DFT results

At the r2SCAN+rVV10, an upper bound level, rhombohedral I8 Rb6 Sn1 (R-3) shows a depth of the polar well of 0.0 meV per atom and a barrier to reversing the polarisation of 0.0 meV per atom.

According to DFT (r2SCAN), orthorhombic F1 O1 Y1(100) (Pbca) has a surface energy of 0.88 J/m².

At the hybrid DFT (HSE06) level, orthorhombic As1 Cs3 In1 Sb1 (Ima2) shows a calculated band gap of 1.19 eV.

At the AMSET without the carriers' screening of phonons (r2SCAN's bands fitted to HSE06's, with spin-orbit coupling) level, KNaAl2Bi2Sb6 (Pmn21) (temperature: 600, bands: hse06, carriers: electrons, doping: 19) shows a share of polar phonons in the pure crystal's scattering of electrons at 600 K of 81 %, a rate at which polar phonons scatter electrons in the pure crystal at 600 K of 55.2 per ps, a conductivity with 10¹⁹ electrons per cm³ at 600 K by AMSET of 86 S/cm and a Seebeck coefficient with 10¹⁹ electrons per cm³ at 600 K by AMSET of -370 μV/K.